Simulation summary

Compound	Symmetry	System	Method	Remark	Result
NaLiZnO2	P3m1	point defect Cu_{Zn}, 1 out of 9	r2SCAN	-	total magnetic moment per cell 1 Bohr magnetons; maximum site-projected spin moment 0.615 Bohr magnetons
Ga2PSb	P3m1	(11-20) surface, 4.1 Å film	HSE06	-	E_vac − E_VBM 5.77 eV
Pb3Hf2TiO9	P3m1	-	DSH	-	calculated widest gap in the density of states around E_F 4.734 eV; calculated E_LUMO − E_HOMO 4.734 eV
ordered Zr0.5Ti0.5TeSe	P2/m	-	r2SCAN+rVV10	doubtful: it includes the strain energy of another functional's geometry	enthalpy of formation -1.18 eV per atom
LaIrSn3(100)	I4mm	t_film = 9.5 Å	r2SCAN+SOC	doubtful	mean density of states in a window of roughly ±0.2 eV centred on E_F 0.453 states/eV per atom
K2PdSe2	Cmc21	-	HSE06	-	average volume per atom 28.2 Å3/atom
Na2Li3SbO5	Cm	-	HSE06	-	ρ 3.621 g/cm^3; average distance from each atom to its closest neighbor 2.022 Å; unit cell dimension a 10.15 Å; b lattice parameter 4.108 Å; cell length c 6.234 Å; conventional-cell β 108.7 degrees
Ni3AgAl4	P4/mmm	-	r2SCAN+rVV10	-	mean density of states in a window of roughly ±0.4 eV centred on E_F 0.344 states/eV per atom
PtB(100)	I4/mmm	t_film = 7.6 Å	HISS+SOC	doubtful: it includes the strain energy of another functional's geometry	surface energy σ 2.32 J/m2
W2ReS3Se3	Cm	two-dimensional (2D) nanosheet, 1-layer-thick film	r2SCAN+D3(BJ)-ATM	-	mean density of states in a window of roughly ±0.2 eV centred on E_F 0.456 states/eV per atom
Cd5ZnS5Te	Cm	In substituting for Cd (site 2 of 5), 20% In	HSE06	-	calculated widest gap in the density of states around E_F 0.925 eV; calculated E_LUMO − E_HOMO 0.000 eV
PtNiAl3	P3m1	(11-20) surface, 8.2 Å film	r2SCAN	-	calculated band gap 0.00 eV
ordered Zr0.5Ti0.5O2(100)	P-421m	t_film = 11.8 Å	LDA	-	EA 5.08 eV
Sr3Pt	P312	point defect La_{Sr}, 1 out of 18	OFR2	-	mean density of states in a window of roughly ±0.4 eV centred on E_F 0.704 states/eV per atom
PdNi7	Fm-3m	-	r2SCAN	-	unit cell dimension a 7.105 Å
ordered Hf0.5Ti1.5Ga	Pmc21	-	rev-vdW-DF2	doubtful: it includes the strain energy of another functional's geometry	enthalpy of formation -0.34 eV per atom
CaIrInGa2Al	Pmma	-	HSE06	-	calculated band gap 0.00 eV
Ca2RhGeSn(010)	C2/m	t_film = 8.8 Å	PET-MAD-S 1.6 (machine-learned potential)	-	surface energy σ 1.03 J/m2
Ti3Sn	Pm-3m	-	LDA	-	mean density of states in a window of roughly ±0.4 eV centred on E_F 1.546 states/eV per atom
C14N2H6SeS	P1	-	r2SCAN+D3(BJ)	-	enthalpy of formation 0.04 eV per atom
Y4ScSe4	I4/m	(110) surface, 18.5 Å film	r2SCAN	-	work function 3.09 eV
PdAl2	Fm-3m	Mn substituting for Pd, 1 in 16	r2SCAN+rVV10	-	spin polarization P close to the Fermi level -5.98 %; maximum site-projected spin moment 3.329 Bohr magnetons
Hf6In2N(0001)	P-3m1	t_film = 20.4 Å	vdW-DF3-opt2	-	mean density of states in a window of roughly ±0.2 eV centred on E_F 1.132 states/eV per atom
Pt2NiPdGe2	P-4m2	-	r2SCAN	-	mean density of states in a window of roughly ±0.4 eV centred on E_F 0.233 states/eV per atom; ΔH_mix relative to PtNiGe (P4/nmm) and PtPdGe (P4/nmm) 20.50 meV atom⁻¹